Calculated properties

compound, symmetry, theory, result
Y3Ag3ZrTe8, R-3m, PET-OMAD-S (machine-learned potential), c44 10.98 GPa; isotropic Poisson ratio (VRH) 0.356; longitudinal wave velocity of the polycrystalline aggregate 3.215 km/s; vt (polycrystal) 1.522 km/s; Debye temperature ΘD from the average sound velocity 165.9 K
tetragonal Au1 Ca1 Ge2 Pd1, I-4m2, PET-OMat-S (machine-learned potential), c44 22.22 GPa; isotropic Poisson ratio (VRH) 0.368; longitudinal wave velocity of the polycrystalline aggregate 3.647 km/s; vt (polycrystal) 1.667 km/s; Debye temperature ΘD from the average sound velocity 205.5 K
hexagonal Al1 C2 Mo1 Nb2, P6₃mc, PET-OMAD-S (machine-learned potential), c44 147.9 GPa; isotropic Poisson ratio (VRH) 0.251; longitudinal wave velocity of the polycrystalline aggregate 6.994 km/s; vt (polycrystal) 4.030 km/s; Debye temperature ΘD from the average sound velocity 569.5 K
cubic Al1 Co1 Ir1 Ti1, F-43m, HSE06, c44 143.8 GPa; maximum atom-resolved spin moment 1.610 μB; isotropic Poisson ratio (VRH) 0.263; longitudinal wave velocity of the polycrystalline aggregate 5.917 km/s; vt (polycrystal) 3.354 km/s; Debye temperature ΘD from the average sound velocity 465.8 K
tetragonal Hf2 Ni1 Ru1, P4/mmm, PET-OMat-S (machine-learned potential), c44 58.58 GPa; isotropic Poisson ratio (VRH) 0.344; longitudinal wave velocity of the polycrystalline aggregate 4.341 km/s; vt (polycrystal) 2.115 km/s; Debye temperature ΘD from the average sound velocity 277.6 K
tetragonal ordered Mg₀.₂Cd₀.₄Zn₀.₄Se, I-4m2, PET-MAD-S 1.6 (machine-learned potential), c44 27.52 GPa; isotropic Poisson ratio (VRH) 0.329; longitudinal wave velocity of the polycrystalline aggregate 3.998 km/s; vt (polycrystal) 2.020 km/s; Debye temperature ΘD from the average sound velocity 228.2 K
rhombohedral Al5 As1 N1 P3, R3m, PBEsol, c44 37.46 GPa; isotropic Poisson ratio (VRH) 0.321; Vickers hardness (empirical model) 5.584 GPa; longitudinal wave velocity of the polycrystalline aggregate 7.076 km/s; vt (polycrystal) 3.632 km/s; Debye temperature ΘD from the average sound velocity 455.8 K
AgCuSn, P-6m2, SevenNet-0 (machine-learned potential), c44 2.26 GPa; isotropic Poisson ratio (VRH) 0.470
Mg5Se2Te3, I-4m2, MACE-MPA-0 (machine-learned potential), c44 19.55 GPa; isotropic Poisson ratio (VRH) 0.343; longitudinal wave velocity of the polycrystalline aggregate 4.153 km/s; vt (polycrystal) 2.030 km/s; Debye temperature ΘD from the average sound velocity 215.7 K
Mg4IrNiIn2, P-6m2, MACE-MPA-0 (machine-learned potential), c44 27.91 GPa; isotropic Poisson ratio (VRH) 0.320; longitudinal wave velocity of the polycrystalline aggregate 4.115 km/s; vt (polycrystal) 2.119 km/s; Debye temperature ΘD from the average sound velocity 262.7 K
tetragonal N4 Ta1 Ti2 W1, I4/mmm, MACE-MPA-0 (machine-learned potential), c44 31.51 GPa; isotropic Poisson ratio (VRH) 0.383; longitudinal wave velocity of the polycrystalline aggregate 6.059 km/s; vt (polycrystal) 2.638 km/s; Debye temperature ΘD from the average sound velocity 411.9 K
hexagonal Au1 Ta1 Zn4, P6/mmm, SevenNet-0 (machine-learned potential), c44 14.75 GPa; isotropic Poisson ratio (VRH) 0.413; longitudinal wave velocity of the polycrystalline aggregate 3.950 km/s; vt (polycrystal) 1.519 km/s; Debye temperature ΘD from the average sound velocity 205.6 K
tetragonal Ag1 Al2 Li1 S4, I-42m, PET-OMat-S (machine-learned potential), c44 27.99 GPa; isotropic Poisson ratio (VRH) 0.312; longitudinal wave velocity of the polycrystalline aggregate 5.436 km/s; vt (polycrystal) 2.843 km/s; Debye temperature ΘD from the average sound velocity 345.0 K
tetragonal Al2 As7 Ga2 In3, I-4m2, PET-OMAD-S (machine-learned potential), c44 38.81 GPa; isotropic Poisson ratio (VRH) 0.286; Vickers hardness (empirical model) 4.490 GPa; longitudinal wave velocity of the polycrystalline aggregate 4.440 km/s; vt (polycrystal) 2.432 km/s; Debye temperature ΘD from the average sound velocity 275.9 K
tetragonal Au1 Mg2 Rh1, P4/mmm, PET-OMAD-S (machine-learned potential), c44 76.57 GPa; isotropic Poisson ratio (VRH) 0.354; longitudinal wave velocity of the polycrystalline aggregate 4.097 km/s; vt (polycrystal) 1.950 km/s; Debye temperature ΘD from the average sound velocity 261.1 K
B2 TiRu, Pm-3m, PBEsol, c44 93.81 GPa; isotropic Poisson ratio (VRH) 0.286; longitudinal wave velocity of the polycrystalline aggregate 6.684 km/s; vt (polycrystal) 3.658 km/s; Debye temperature ΘD from the average sound velocity 502.5 K
rhombohedral Al1 Bi3 Ga4 P2, R3m, SevenNet-0 (machine-learned potential), c44 13.91 GPa; isotropic Poisson ratio (VRH) 0.356; longitudinal wave velocity of the polycrystalline aggregate 3.115 km/s; vt (polycrystal) 1.473 km/s; Debye temperature ΘD from the average sound velocity 163.3 K
hexagonal Ag1 Cu1 Na2 Te2, P-6m2, PET-MAD-S 1.6+D3(BJ) (machine-learned potential), c44 10.97 GPa; isotropic Poisson ratio (VRH) 0.289; longitudinal wave velocity of the polycrystalline aggregate 3.290 km/s; vt (polycrystal) 1.791 km/s; Debye temperature ΘD from the average sound velocity 205.3 K
CaLaTeSe, R3m, PET-OMat-S (machine-learned potential), c44 40.65 GPa; isotropic Poisson ratio (VRH) 0.258; longitudinal wave velocity of the polycrystalline aggregate 4.055 km/s; vt (polycrystal) 2.316 km/s; Debye temperature ΘD from the average sound velocity 246.1 K
SnB2TiS6, R-3, SevenNet-l3i5 (machine-learned potential), c44 14.57 GPa; isotropic Poisson ratio (VRH) 0.304; longitudinal wave velocity of the polycrystalline aggregate 4.737 km/s; vt (polycrystal) 2.515 km/s; Debye temperature ΘD from the average sound velocity 306.9 K
YZr3, P-6m2, PET-OMat-S (machine-learned potential), c44 35.60 GPa; isotropic Poisson ratio (VRH) 0.273; longitudinal wave velocity of the polycrystalline aggregate 4.607 km/s; vt (polycrystal) 2.576 km/s; Debye temperature ΘD from the average sound velocity 291.1 K
rhombohedral Al5 In2 Sb7, R3m, PET-MAD-S 1.6 (machine-learned potential), c44 20.81 GPa; isotropic Poisson ratio (VRH) 0.288; Vickers hardness (empirical model) 3.607 GPa; longitudinal wave velocity of the polycrystalline aggregate 4.149 km/s; vt (polycrystal) 2.265 km/s; Debye temperature ΘD from the average sound velocity 239.4 K
Li2BaSrSb2, P-3m1, PET-OMAD-S+D3(BJ) (machine-learned potential), c44 34.54 GPa; isotropic Poisson ratio (VRH) 0.178; longitudinal wave velocity of the polycrystalline aggregate 3.783 km/s; vt (polycrystal) 2.368 km/s; Debye temperature ΘD from the average sound velocity 259.0 K
ZrAuZn2, Fm-3m, PBEsol, c44 54.32 GPa; ħω_p (directional average) 4.505 eV; directionally averaged resistivity–mean free path product 12.59 10⁻¹⁶ Ω m²; isotropic Poisson ratio (VRH) 0.360; longitudinal wave velocity of the polycrystalline aggregate 4.213 km/s; vt (polycrystal) 1.970 km/s
hexagonal Cu1 Ni3 Sn2, P6/mmm, SevenNet-l3i5 (machine-learned potential), c44 39.74 GPa; isotropic Poisson ratio (VRH) 0.365; longitudinal wave velocity of the polycrystalline aggregate 4.566 km/s; vt (polycrystal) 2.103 km/s; Debye temperature ΘD from the average sound velocity 277.1 K
zircon scandium vanadate, -, PBEsol, c44 27.55 GPa; highest Γ-point phonon frequency of the simulation cell 922.2 cm-1; isotropic Poisson ratio (VRH) 0.367; longitudinal wave velocity of the polycrystalline aggregate 7.681 km/s; vt (polycrystal) 3.521 km/s; Debye temperature ΘD from the average sound velocity 521.0 K
rhombohedral Al2 Ge1 Mg1 O6, R3, rigid-ion Morse (force field), c44 89.20 GPa; isotropic Poisson ratio (VRH) 0.293; longitudinal wave velocity of the polycrystalline aggregate 9.127 km/s; vt (polycrystal) 4.940 km/s; Debye temperature ΘD from the average sound velocity 786.6 K
Hg2SSe, I-42d, MACE-MPA-0 (machine-learned potential), c44 21.62 GPa; isotropic Poisson ratio (VRH) 0.361; longitudinal wave velocity of the polycrystalline aggregate 2.891 km/s; vt (polycrystal) 1.350 km/s; Debye temperature ΘD from the average sound velocity 147.2 K
tetragonal Cl4 K2 Ni1, P4/mmm, r2SCAN, c44 9.17 GPa; isotropic Poisson ratio (VRH) 0.247; longitudinal wave velocity of the polycrystalline aggregate 3.545 km/s; vt (polycrystal) 2.056 km/s; Debye temperature ΘD from the average sound velocity 222.8 K
tetragonal Ag2 Pb1 Se4 Zn1, I-4, PBEsol, c44 20.00 GPa; isotropic Poisson ratio (VRH) 0.380; longitudinal wave velocity of the polycrystalline aggregate 3.394 km/s; vt (polycrystal) 1.491 km/s; Debye temperature ΘD from the average sound velocity 168.4 K
hexagonal C1 N4 Nb4 Ta1, P-6m2, PET-OMat-S (machine-learned potential), c44 176.5 GPa; isotropic Poisson ratio (VRH) 0.236; longitudinal wave velocity of the polycrystalline aggregate 7.898 km/s; vt (polycrystal) 4.642 km/s; Debye temperature ΘD from the average sound velocity 684.6 K
tetragonal Au1 Ba2 Ca1, P4/mmm, PET-MAD-S 1.6 (machine-learned potential), c44 12.06 GPa; isotropic Poisson ratio (VRH) 0.243; longitudinal wave velocity of the polycrystalline aggregate 2.688 km/s; vt (polycrystal) 1.566 km/s; Debye temperature ΘD from the average sound velocity 148.6 K